Simulation summary

a fit to the RPA's screening (on r2SCAN's bands) run on NaI in P63/mmc finished: screening wavenumber = 1.07 Å⁻¹
HSE06 run on copper mercury aluminum sulfide (CuHgAlS₃) in Pmm2 finished: theoretical bandgap energy = 0.93 eV